Relaxed structures from a DFT study of these cases:
- a C vacancy with 2 N in place of 2 Si beside it near the interface of SiO2 on the polar faces of 4H-SiC
- a C vacancy near the interface of SiO2 on the polar faces of 4H-SiC

They can include metastable forms and reference structures, such as a clean host or a free molecule. Learned potentials proposed many of the starting structures, and made any amorphous part.

A periodic cell (C90H8N2O63Si118, charge +1, net moment 1 μB), relaxed in r2SCAN:
281
Lattice="11.0972 0 0 -0.4268 11.089 0 -0.8096 0.6209 25.9901" pbc="T T T"
C 4.044 4.645 0.515
C 3.153 7.64 0.642
C 4.922 1.64 0.659
C 0.955 5.314 0.745
C 6.139 6.876 0.721
C 8.257 9.044 0.72
C 10.832 0.128 0.78
C 7.942 1.055 0.759
C 1.868 2.394 0.775
C 9.993 3.063 0.802
C 7.014 3.903 0.8
C 9.167 6.081 0.832
C 0.166 8.305 0.825
C 5.288 9.827 0.804
C 2.301 10.575 0.775
Si 3.611 2.907 1.239
Si 2.739 5.867 1.18
Si 5.719 5.143 1.308
Si 7.015 10.335 1.29
Si 1.441 0.674 1.394
Si 6.578 2.187 1.367
Si 0.585 3.59 1.396
Si 8.719 4.33 1.406
Si 7.835 7.336 1.368
Si 4.859 8.098 1.352
Si 1.88 8.834 1.358
Si 9.964 9.516 1.393
Si 4.017 11.055 1.377
Si 9.615 1.379 1.514
Si -0.242 6.599 1.451
C 2.736 5.861 3.144
C 3.602 2.911 3.177
C 5.71 5.127 3.217
C 4.859 8.089 3.246
C 7.013 10.327 3.219
C 1.448 0.681 3.28
C 6.574 2.165 3.261
C 0.596 3.62 3.28
C 8.715 4.369 3.285
C -0.239 6.586 3.309
C 7.855 7.335 3.258
C 1.889 8.822 3.254
C 9.979 9.538 3.282
C 4.017 11.05 3.264
C 9.58 1.402 3.357
Si 2.32 4.142 3.824
Si 4.434 6.357 3.847
Si 6.15 0.445 3.884
Si 3.164 1.192 3.869
Si 0.19 1.906 3.941
Si 8.275 2.647 3.914
Si 5.291 3.403 3.856
Si 10.424 4.857 3.906
Si 7.42 5.609 3.872
Si 1.48 7.089 3.866
Si 9.564 7.819 3.904
Si 6.573 8.59 3.862
Si 3.589 9.325 3.891
Si 0.6 10.039 3.897
Si 8.703 10.765 3.924
C 2.317 4.148 5.735
C 6.145 0.437 5.79
C 3.161 1.19 5.779
C 0.178 1.904 5.827
C 8.267 2.645 5.81
C 5.291 3.4 5.764
C 10.418 4.863 5.792
C 7.427 5.612 5.772
C 4.446 6.361 5.767
C 1.477 7.094 5.769
C 9.567 7.822 5.791
C 6.572 8.589 5.775
C 3.591 9.33 5.801
C 0.601 10.04 5.799
C 8.696 10.769 5.817
Si 1.466 0.672 6.427
Si 9.551 1.407 6.417
Si 6.547 2.156 6.409
Si 3.583 2.918 6.378
Si 0.619 3.644 6.385
Si 8.705 4.375 6.401
Si 5.725 5.121 6.389
Si 2.745 5.862 6.389
Si -0.233 6.593 6.385
Si 7.849 7.347 6.383
Si 4.869 8.092 6.409
Si 1.89 8.818 6.419
Si 9.988 9.543 6.419
Si 6.985 10.303 6.442
Si 4.014 11.061 6.428
C 1.471 0.664 8.333
C 9.542 1.404 8.303
C 6.517 2.144 8.317
C 3.561 2.935 8.257
C 0.622 3.644 8.264
C 8.711 4.366 8.298
C 5.737 5.113 8.296
C 2.744 5.865 8.287
C -0.226 6.595 8.266
C 7.848 7.356 8.264
C 4.873 8.099 8.319
C 1.897 8.819 8.324
C 9.986 9.547 8.309
C 6.971 10.32 8.372
C 4.012 11.085 8.352
Si 9.149 6.134 8.846
Si 1.879 2.413 8.907
Si 10.034 3.118 8.867
Si 6.991 3.823 8.902
Si 4.018 4.638 8.904
Si 1.044 5.357 8.917
Si 6.158 6.848 8.912
Si 3.175 7.574 8.941
Si 0.182 8.314 8.921
Si 8.265 9.075 8.929
Si -0.681 11.272 8.925
Si 7.82 0.98 8.972
Si 4.783 1.749 9.032
Si 5.242 9.839 9
Si 2.359 10.532 8.983
C 10.088 3.095 10.729
C 9.154 6.136 10.697
C 1.921 2.386 10.803
C 7.034 3.649 10.82
C 4.062 4.594 10.8
C 1.062 5.335 10.829
C 6.18 6.795 10.802
C 3.192 7.533 10.846
C 0.176 8.301 10.812
C 8.221 9.112 10.823
C -0.643 11.263 10.814
C 7.789 1.122 10.945
C 2.505 10.468 10.928
C 5.114 9.85 10.962
Si 8.793 4.356 11.131
Si 3.679 2.821 11.303
Si 1.538 0.657 11.42
Si 5.789 5.032 11.404
Si -0.247 6.556 11.418
Si 7.869 7.319 11.417
Si 9.99 9.55 11.419
Si 9.641 1.447 11.5
Si 0.644 3.611 11.464
Si 2.78 5.809 11.462
Si 4.887 8.017 11.509
Si 1.903 8.752 11.459
Si 6.919 10.363 11.494
N 7.011 2.285 11.555
N 3.923 10.594 11.619
C 8.79 4.344 12.848
C 6.714 2.183 13.063
C 4.021 10.869 13.146
C 1.492 0.643 13.254
C 3.66 2.834 13.33
C 5.85 5.064 13.253
C -0.264 6.518 13.318
C 7.917 7.263 13.307
C 1.883 8.744 13.32
C 10.022 9.547 13.279
C 0.605 3.6 13.406
C 2.814 5.817 13.361
C 4.941 8.007 13.435
C 7.039 10.264 13.351
C 9.629 1.444 13.459
Si 6.171 0.425 13.77
Si 3.209 1.076 13.838
Si 5.397 3.371 13.821
Si 7.666 5.43 13.815
Si 8.424 2.881 13.884
Si 10.242 4.785 13.881
Si 4.58 6.249 13.932
Si 1.442 7.023 13.926
Si 9.616 7.803 13.867
Si 0.632 10.01 13.891
Si 0.287 1.855 14.014
Si 2.307 4.135 13.998
Si 6.678 8.507 13.997
Si 3.566 9.147 14.036
Si 8.749 10.771 13.951
C 8.742 4.395 15.171
O 5.98 0.642 15.374
H 1.28 7.073 15.373
O 3.07 0.892 15.477
O 5.589 3.512 15.463
O 4.847 6.063 15.543
O 9.571 7.941 15.492
O 0.689 10.182 15.529
O 2.074 4.378 15.62
O 7.029 8.558 15.62
O 8.752 10.526 15.576
O 0.556 1.648 15.66
O 3.347 8.893 15.654
Si 8.531 9.012 16.15
Si 1.642 0.495 16.191
H 8.706 4.412 16.256
Si 5.255 4.77 16.451
Si 6.194 0.778 16.991
H 10.462 1.727 17.117
Si 2.478 5.028 17.066
O 2.534 6.643 17.056
Si 3.096 8.167 17.11
O 7.469 1.744 17.226
O 3.95 4.412 17.337
O 6.347 5.147 17.571
O 6.015 10.379 17.613
O 4.895 1.477 17.675
O 8.856 8.979 17.703
O 4.55 8.135 17.789
O 1.356 11.447 17.787
O 10.016 1.461 17.932
O 2.058 8.992 18.04
Si 8.605 2.105 18.336
O 1.563 4.516 18.292
O 8.745 3.729 18.466
Si 5.629 9.074 18.522
O 8.993 6.454 18.634
Si 8.454 7.966 18.899
O 6.84 8.076 18.908
Si 1.525 10.255 18.914
Si 4.583 2.194 19.108
Si 5.926 4.995 19.177
O 3.022 2.566 19.285
O 5.523 3.452 19.398
Si 8.737 5.047 19.422
Si 1.908 3.667 19.649
H 4.871 5.918 19.578
O 0.101 10.019 19.633
O 8.136 1.415 19.726
O 5.014 9.6 19.903
O 7.26 5.226 20.062
O 2.588 10.563 20.114
O 5.003 1.135 20.238
O 0.545 2.962 20.17
O 9.095 8.54 20.251
O 9.826 4.838 20.588
Si 4.132 10.729 20.621
Si -0.982 9.675 20.791
O 2.432 4.638 20.866
Si 8.657 1.139 21.234
Si -0.509 3.57 21.259
O 9.241 10.956 21.257
O 9.519 2.446 21.679
O 1.049 6.683 21.761
O -0.213 9.023 22.061
O 7.35 0.919 22.188
Si 1.644 5.226 22.169
O 4.553 10.632 22.182
O 0.402 4.191 22.47
Si 0.199 7.635 22.759
Si 5.621 11.511 23.049
O 9.964 6.805 23.215
O 2.521 5.473 23.51
O 5.187 1.547 23.802
O 8.813 4.48 24.121
O 1.145 7.918 24.051
O 9.73 2.046 24.326
O 4.149 3.708 24.253
O 5.062 6.011 24.326
O 3.927 8.209 24.288
O 6.667 8.257 24.305
O 2.368 10.136 24.35
O 6.155 10.667 24.309
O -0.016 11.267 24.35
O 2.608 1.609 24.387
O 8.701 10.384 24.354
Si 9.579 5.894 24.488
Si 3.673 5.177 24.615
Si 4.078 2.204 24.753
Si 5.305 7.53 24.839
Si 2.429 8.58 24.778
Si 7.304 9.684 24.852
Si 1.484 11.342 24.919
Si 9.613 11.645 24.901
Si 8.771 3.138 25.06
O 7.414 2.16 25.348
O -0.106 5.675 25.305
O 8.544 6.786 25.375
H 0.974 3.025 25.67
H 6.234 4.508 25.695
H -0.663 8.88 25.719
H 4.449 10.459 25.7

A periodic cell (C90H8N2O63Si118, charge +1, net moment 1 μB), relaxed in r2SCAN:
281
Lattice="11.0972 0 0 -0.4268 11.089 0 -0.8096 0.6209 25.9901" pbc="T T T"
C 4.041 4.636 0.517
C 3.151 7.632 0.643
C 4.921 1.633 0.664
C 0.953 5.305 0.748
C 6.136 6.868 0.723
C 8.254 9.038 0.719
C 10.831 0.121 0.782
C 7.941 1.047 0.764
C 1.867 2.387 0.782
C 9.992 3.054 0.806
C 7.013 3.895 0.803
C 9.166 6.074 0.835
C 0.164 8.297 0.828
C 5.288 9.821 0.805
C 2.3 10.568 0.78
Si 3.611 2.9 1.245
Si 2.736 5.858 1.182
Si 5.716 5.134 1.31
Si 7.015 10.328 1.295
Si 1.439 0.667 1.398
Si 6.577 2.18 1.373
Si 0.584 3.582 1.402
Si 8.719 4.322 1.41
Si 7.833 7.329 1.367
Si 4.857 8.091 1.351
Si 1.878 8.826 1.36
Si 9.962 9.509 1.394
Si 4.017 11.048 1.381
Si 9.614 1.371 1.52
Si -0.243 6.591 1.454
C 2.733 5.851 3.146
C 3.602 2.904 3.184
C 5.709 5.118 3.219
C 4.859 8.081 3.245
C 7.013 10.319 3.225
C 1.448 0.674 3.286
C 6.575 2.157 3.267
C 0.596 3.611 3.287
C 8.715 4.359 3.29
C -0.24 6.577 3.313
C 7.856 7.327 3.258
C 1.888 8.814 3.257
C 9.979 9.53 3.286
C 4.017 11.044 3.269
C 9.58 1.393 3.364
Si 2.318 4.134 3.832
Si 4.431 6.349 3.844
Si 6.151 0.438 3.892
Si 3.164 1.185 3.875
Si 8.275 2.637 3.923
Si 5.292 3.394 3.864
Si 10.424 4.848 3.913
Si 7.42 5.6 3.873
Si 1.479 7.08 3.869
Si 9.564 7.81 3.907
Si 6.572 8.579 3.862
Si 3.588 9.318 3.89
Si 0.6 10.032 3.901
Si 8.703 10.757 3.93
Si 0.189 1.897 3.95
C 2.315 4.138 5.745
C 6.148 0.43 5.801
C 3.161 1.185 5.787
C 0.177 1.894 5.84
C 8.269 2.634 5.82
C 5.294 3.391 5.775
C 10.42 4.852 5.799
C 7.428 5.601 5.771
C 4.439 6.355 5.759
C 1.476 7.085 5.774
C 9.569 7.813 5.796
C 6.572 8.575 5.775
C 3.591 9.323 5.8
C 0.603 10.034 5.804
C 8.696 10.758 5.825
Si 1.468 0.665 6.437
Si 9.55 1.397 6.434
Si 6.552 2.148 6.432
Si 3.585 2.912 6.389
Si 0.617 3.632 6.403
Si 8.706 4.365 6.407
Si 5.719 5.121 6.384
Si 2.743 5.852 6.394
Si -0.234 6.582 6.393
Si 7.851 7.331 6.384
Si 4.866 8.081 6.4
Si 1.891 8.809 6.417
Si 9.992 9.536 6.423
Si 6.986 10.287 6.445
Si 4.016 11.054 6.425
C 9.541 1.388 8.323
C 3.567 2.933 8.271
C 0.617 3.628 8.287
C 8.71 4.355 8.297
C 5.727 5.126 8.277
C 2.742 5.854 8.294
C -0.225 6.583 8.277
C 7.854 7.336 8.265
C 4.866 8.089 8.309
C 1.9 8.809 8.324
C 9.996 9.54 8.313
C 4.015 11.077 8.35
C 1.478 0.659 8.351
C 6.531 2.139 8.354
C 6.975 10.292 8.372
Si 1.891 2.41 8.936
Si 10.022 3.104 8.897
Si 6.976 3.855 8.893
Si 4.027 4.637 8.916
Si 1.044 5.342 8.929
Si 9.15 6.108 8.86
Si 6.156 6.852 8.907
Si 3.174 7.561 8.939
Si 0.186 8.304 8.92
Si 8.281 9.046 8.922
Si -0.676 11.266 8.945
Si 7.828 0.939 9.003
Si 4.788 1.741 9.033
Si 5.242 9.821 8.977
Si 2.364 10.52 8.971
C 9.162 6.088 10.716
C 1.959 2.39 10.836
C 10.068 3.07 10.767
C 6.974 3.842 10.773
C 4.084 4.608 10.821
C 1.065 5.317 10.839
C 6.175 6.871 10.805
C 3.19 7.523 10.849
C 0.194 8.292 10.811
C 8.284 9.021 10.807
C -0.623 11.259 10.838
C 5.114 9.846 10.942
C 2.529 10.472 10.928
C 7.869 0.868 10.952
Si 8.755 4.323 11.187
Si 1.543 0.667 11.444
Si 3.746 2.833 11.362
Si 5.785 5.145 11.434
Si -0.242 6.538 11.418
Si 7.899 7.288 11.417
Si 10.016 9.54 11.426
Si 9.617 1.417 11.543
Si 0.645 3.594 11.49
Si 2.781 5.791 11.475
Si 4.873 8.021 11.513
Si 1.904 8.728 11.464
Si 7.009 10.21 11.48
N 3.911 10.573 11.598
N 6.475 2.783 11.681
C 6.876 1.58 11.833
C 8.759 4.32 12.915
C 4.016 10.868 13.085
C 1.492 0.661 13.274
C 5.897 5.115 13.309
C -0.251 6.522 13.302
C 7.946 7.29 13.3
C 1.889 8.747 13.32
C 10.038 9.56 13.285
C 7.064 10.219 13.336
C 3.799 2.811 13.372
C 0.634 3.602 13.436
C 2.834 5.812 13.373
C 4.948 8.021 13.432
C 9.559 1.47 13.519
Si 6.197 0.423 13.589
Si 3.225 1.089 13.853
Si 10.252 4.798 13.896
Si 7.709 5.499 13.851
Si 1.447 7.013 13.921
Si 9.641 7.814 13.864
Si 0.637 10.022 13.903
Si 0.255 1.87 14.04
Si 5.632 3.396 13.977
Si 2.366 4.125 14.038
Si 4.593 6.265 13.964
Si 6.696 8.501 14.007
Si 3.565 9.131 14.034
Si 8.747 10.773 13.968
Si 8.313 2.99 14.12
O 5.982 0.669 15.228
C 8.84 4.562 15.244
H 1.271 7.077 15.362
O 3.078 0.865 15.483
O 9.599 7.939 15.49
O 0.686 10.186 15.542
O 5.508 3.666 15.618
O 4.803 6.194 15.588
O 7.046 8.517 15.629
O 8.742 10.507 15.586
O 0.561 1.659 15.677
O 2.131 4.386 15.656
O 3.345 8.937 15.651
Si 1.64 0.502 16.2
Si 8.545 8.991 16.154
H 8.851 4.678 16.322
Si 5.218 4.947 16.555
Si 6.18 0.787 16.871
H 10.465 1.754 17.122
Si 2.437 5.093 17.101
O 2.431 6.711 17.055
Si 3.072 8.203 17.108
O 7.474 1.722 17.154
O 3.928 4.606 17.468
O 5.965 10.377 17.493
O 4.902 1.492 17.597
O 6.316 5.343 17.661
O 8.875 8.967 17.704
O 4.528 8.125 17.779
O 1.335 11.482 17.798
O 10.004 1.489 17.927
O 2.066 9.05 18.044
Si 8.571 2.104 18.302
O 1.506 4.544 18.299
O 8.678 3.731 18.447
Si 5.61 9.102 18.463
O 8.957 6.45 18.634
Si 8.437 7.968 18.898
O 6.827 8.127 18.887
Si 1.51 10.294 18.927
Si 4.603 2.22 19.031
O 3.045 2.612 19.212
O 5.567 3.464 19.313
Si 5.926 5.035 19.25
Si 8.724 5.037 19.419
Si 1.911 3.674 19.629
O 0.089 10.027 19.638
O 8.111 1.401 19.692
H 4.871 5.899 19.768
O 4.995 9.66 19.831
O 7.276 5.216 20.126
O 2.568 10.612 20.126
O 5 1.174 20.182
O 0.578 2.927 20.168
O 9.085 8.53 20.252
O 9.862 4.816 20.534
Si 4.127 10.776 20.583
Si -0.997 9.67 20.79
O 2.433 4.637 20.855
Si 8.642 1.14 21.202
Si -0.494 3.55 21.231
O 9.217 10.95 21.245
O 9.516 2.44 21.642
O 1.046 6.678 21.76
O -0.227 9.017 22.06
O 4.558 10.663 22.14
O 7.343 0.939 22.172
Si 1.641 5.218 22.159
O 0.399 4.18 22.452
Si 0.194 7.63 22.757
Si 5.622 11.518 23.033
O 9.964 6.794 23.216
O 2.516 5.46 23.505
O 5.187 1.538 23.809
O 1.142 7.915 24.047
O 8.811 4.472 24.125
O 9.728 2.039 24.322
O 4.149 3.7 24.257
O 5.056 6.003 24.326
O 3.925 8.204 24.289
O 6.666 8.246 24.31
O 6.155 10.653 24.279
O 2.607 1.603 24.393
O 2.368 10.131 24.353
O 8.7 10.377 24.356
O -0.017 11.26 24.354
Si 9.578 5.885 24.489
Si 3.667 5.168 24.613
Si 4.078 2.197 24.758
Si 5.302 7.522 24.841
Si 2.426 8.574 24.778
Si 7.3 9.679 24.847
Si 1.483 11.336 24.923
Si 9.612 11.639 24.901
Si 8.771 3.129 25.063
O -0.107 5.665 25.308
O 7.416 2.148 25.354
O 8.545 6.778 25.378
H 0.974 3.018 25.676
H 6.233 4.499 25.699
H -0.666 8.871 25.722
H 4.451 10.456 25.701

A periodic cell (C90H8N2O63Si118, charge +2), relaxed in r2SCAN:
281
Lattice="11.0972 0 0 -0.4268 11.089 0 -0.8096 0.6209 25.9901" pbc="T T T"
C 4.057 4.636 0.512
C 4.93 1.633 0.649
C 3.165 7.63 0.633
C 7.955 1.044 0.744
C 0.966 5.305 0.736
C 6.152 6.867 0.709
C 8.27 9.032 0.707
C 10.844 0.116 0.768
C 1.879 2.385 0.767
C 10.006 3.053 0.794
C 7.027 3.894 0.788
C 9.179 6.072 0.824
C 0.177 8.293 0.815
C 5.299 9.817 0.791
C 2.311 10.564 0.764
Si 3.622 2.899 1.225
Si 2.75 5.857 1.167
Si 6.59 2.178 1.346
Si 5.732 5.135 1.293
Si 4.871 8.087 1.334
Si 1.891 8.822 1.342
Si 7.029 10.324 1.268
Si 1.451 0.663 1.377
Si 0.597 3.581 1.384
Si 8.733 4.322 1.391
Si -0.23 6.589 1.441
Si 7.847 7.326 1.354
Si 9.975 9.505 1.378
Si 4.028 11.045 1.358
Si 9.629 1.367 1.497
C 2.747 5.849 3.14
C 6.589 2.156 3.246
C 3.613 2.901 3.169
C 5.724 5.118 3.206
C 7.869 7.325 3.249
C 4.873 8.076 3.232
C 1.898 8.809 3.244
C 7.028 10.315 3.203
C 1.459 0.67 3.269
C 9.595 1.39 3.344
C 0.611 3.61 3.276
C 8.73 4.362 3.275
C -0.226 6.575 3.304
C 9.992 9.526 3.273
C 4.028 11.038 3.251
Si 3.174 1.18 3.844
Si 5.305 3.396 3.831
Si 2.332 4.132 3.811
Si 4.446 6.346 3.832
Si 6.585 8.578 3.845
Si 6.167 0.431 3.852
Si 0.203 1.896 3.928
Si 8.296 2.638 3.887
Si 10.438 4.848 3.898
Si 7.434 5.6 3.86
Si 1.492 7.077 3.857
Si 9.576 7.808 3.894
Si 3.599 9.307 3.863
Si 0.611 10.028 3.885
Si 8.717 10.754 3.908
C 5.307 3.391 5.749
C 2.331 4.135 5.741
C 6.161 0.424 5.765
C 3.172 1.176 5.765
C 0.194 1.894 5.821
C 8.297 2.64 5.787
C 10.435 4.852 5.79
C 7.439 5.602 5.766
C 4.455 6.348 5.758
C 1.49 7.079 5.767
C 9.579 7.811 5.786
C 6.582 8.577 5.763
C 3.598 9.303 5.778
C 0.613 10.03 5.794
C 8.709 10.759 5.806
Si 6.586 2.15 6.336
Si 3.599 2.905 6.336
Si 4.025 11.025 6.349
Si 1.473 0.661 6.418
Si 9.569 1.395 6.407
Si 0.63 3.63 6.386
Si 8.722 4.37 6.391
Si 5.735 5.117 6.378
Si 2.759 5.853 6.389
Si -0.222 6.583 6.381
Si 7.861 7.337 6.375
Si 4.883 8.076 6.394
Si 1.897 8.803 6.409
Si 9.999 9.533 6.411
Si 7.001 10.288 6.423
C 1.482 0.659 8.334
C 9.558 1.399 8.295
C 6.575 2.141 8.267
C 3.596 2.903 8.288
C 0.645 3.629 8.274
C 8.723 4.36 8.289
C 5.74 5.107 8.29
C 2.758 5.841 8.297
C -0.216 6.586 8.267
C 7.855 7.348 8.258
C 4.878 8.084 8.308
C 1.905 8.806 8.318
C 9.995 9.541 8.303
C 4.02 11.031 8.304
C 6.982 10.309 8.352
Si 4.875 1.664 8.639
Si 9.155 6.13 8.846
Si 1.895 2.394 8.922
Si 10.043 3.112 8.871
Si 7 3.84 8.896
Si 4.038 4.623 8.918
Si 1.049 5.35 8.924
Si 6.165 6.845 8.909
Si 3.182 7.563 8.94
Si 0.185 8.308 8.921
Si 8.273 9.067 8.925
Si -0.677 11.266 8.927
Si 7.849 0.955 8.972
Si 5.268 9.809 8.986
Si 2.349 10.519 8.975
C 10.084 3.102 10.734
C 9.148 6.145 10.696
C 1.937 2.381 10.827
C 7.028 3.683 10.795
C 4.065 4.581 10.825
C 1.055 5.339 10.841
C 6.166 6.815 10.8
C 3.186 7.537 10.848
C 0.172 8.311 10.811
C 8.214 9.121 10.817
C -0.656 11.276 10.814
C 7.777 1.125 10.927
C 5.106 9.872 10.94
C 2.495 10.481 10.917
Si 8.768 4.362 11.134
Si 1.514 0.641 11.437
Si 5.809 5.051 11.414
Si -0.264 6.569 11.428
Si 7.862 7.333 11.418
Si 9.978 9.56 11.421
Si 9.599 1.458 11.502
N 6.825 2.273 11.489
Si 0.602 3.636 11.496
Si 2.75 5.843 11.495
Si 4.876 8.045 11.51
Si 1.892 8.765 11.462
Si 6.907 10.388 11.484
Si 3.447 3.049 11.597
N 3.918 10.747 11.557
C 8.772 4.362 12.85
C 6.678 2.211 13.088
C 4 10.916 13.144
C 1.471 0.661 13.265
C 5.831 5.086 13.261
C -0.282 6.535 13.326
C 7.898 7.282 13.305
C 1.865 8.769 13.319
C 10.002 9.563 13.279
C 7.015 10.29 13.343
C 3.605 2.89 13.441
C 0.578 3.62 13.429
C 2.79 5.842 13.389
C 4.923 8.034 13.431
C 9.607 1.461 13.462
Si 6.152 0.462 13.775
Si 7.652 5.448 13.82
Si 3.176 1.081 13.876
Si 8.38 2.89 13.874
Si 5.398 3.401 13.867
Si 10.206 4.801 13.897
Si 4.569 6.281 13.945
Si 1.415 7.059 13.943
Si 9.594 7.821 13.873
Si 0.606 10.026 13.903
Si 0.253 1.867 14.027
Si 6.662 8.534 13.995
Si 3.55 9.18 14.028
Si 8.725 10.79 13.952
Si 2.237 4.196 14.083
C 8.71 4.407 15.172
O 5.957 0.657 15.382
H 1.255 7.117 15.389
O 3.044 0.892 15.503
O 5.578 3.553 15.5
O 9.549 7.96 15.495
O 0.66 10.198 15.539
O 4.835 6.1 15.551
O 7.008 8.578 15.615
O 3.335 8.935 15.644
O 8.731 10.541 15.574
O 0.539 1.668 15.665
O 1.982 4.443 15.681
Si 1.608 0.508 16.215
Si 8.509 9.03 16.157
H 8.67 4.431 16.258
Si 5.234 4.818 16.481
Si 6.184 0.797 17.001
H 10.453 1.779 17.139
Si 2.444 5.089 17.117
O 2.51 6.699 17.064
Si 3.095 8.215 17.111
O 7.457 1.768 17.227
O 3.914 4.456 17.338
O 6.318 5.2 17.599
O 6.017 10.4 17.619
O 4.884 1.492 17.684
O 8.832 8.994 17.708
O 4.558 8.156 17.763
O 1.318 11.479 17.806
O 10.003 1.487 17.939
O 2.077 9.05 18.046
Si 8.588 2.128 18.344
O 1.549 4.576 18.35
O 8.724 3.752 18.472
Si 5.617 9.097 18.525
O 8.973 6.474 18.643
Si 8.435 7.985 18.912
O 6.823 8.101 18.93
Si 1.509 10.288 18.934
Si 4.571 2.214 19.117
Si 5.913 5.023 19.209
O 3.009 2.588 19.275
O 5.508 3.477 19.396
Si 8.725 5.067 19.434
H 4.855 5.939 19.623
O 0.085 10.022 19.633
O 8.123 1.428 19.73
Si 1.903 3.683 19.678
O 4.964 9.619 19.887
O 7.251 5.242 20.086
O 2.558 10.608 20.141
O 0.541 2.975 20.189
O 4.989 1.16 20.252
O 9.078 8.559 20.262
O 9.822 4.856 20.591
Si 4.11 10.755 20.629
Si -0.993 9.688 20.798
O 2.443 4.632 20.903
Si 8.652 1.155 21.235
Si -0.519 3.588 21.27
O 9.242 10.977 21.264
O 9.504 2.467 21.684
O 1.056 6.693 21.762
O -0.218 9.033 22.063
O 7.35 0.924 22.191
Si 1.64 5.236 22.185
O 4.551 10.638 22.183
O 0.388 4.211 22.484
Si 0.198 7.644 22.753
Si 5.626 11.509 23.047
O 9.968 6.807 23.21
O 2.512 5.488 23.529
O 5.199 1.543 23.811
O 8.822 4.475 24.115
O 1.141 7.927 24.05
O 4.141 3.702 24.241
O 9.75 2.039 24.317
O 5.073 5.997 24.321
O 3.936 8.194 24.278
O 6.679 8.244 24.292
O 2.391 10.13 24.344
O 8.71 10.375 24.341
O 6.161 10.655 24.303
O -0.006 11.247 24.339
O 2.61 1.603 24.38
Si 9.589 5.89 24.476
Si 3.678 5.173 24.608
Si 4.079 2.2 24.741
Si 5.317 7.519 24.823
Si 2.438 8.571 24.764
Si 7.314 9.673 24.835
Si 1.494 11.331 24.904
Si 9.625 11.633 24.884
Si 8.787 3.13 25.047
O 7.432 2.149 25.338
O -0.098 5.665 25.299
O 8.557 6.782 25.369
H 0.985 3.017 25.661
H 6.248 4.504 25.682
H -0.654 8.865 25.709
H 4.46 10.448 25.687
